{"formula": "Hf3BN5", "sg": "Pnma", "xc": "r²SCAN", "V/N [Å3/atom]": 11.4}
{"formula": "B2 RuGa", "sg": "Pm-3m", "case": "(210) surface", "xc": "r²SCAN", "work function Φ [eV]": 4.42}